DFT results

Task: estimate the r2SCAN+D3(BJ) result for hexagonal Zn2PF [P-6m2, no. 187].
Answer: formation energy -1.00 eV per atom

Q: What does HSE06@PBE give for HfSi5N8 [I-4]?
A: The computed band gap is 4.79 eV.

Q: What does DFT-PBEsol give for kutnahorite (CaMnC2O6)?
A: The mean electron effective mass is 1.77 electron masses.

Task: estimate the DFT (r2SCAN) result for tetragonal InHgS [P4/mmm, no. 123] (remark: doubtful).
Answer: density of states within about 0.4 eV of the Fermi level 0.388 states/eV per atom